At the r2SCAN+rVV10 level, the (01-12) facet of trigonal TaSiN2H (#156) shows a specific surface energy of 2.2 J/m^2.
At the r²SCAN level, tetragonal YScHfO5 (#139) shows a cell volume per atom of 15 A^3/atom.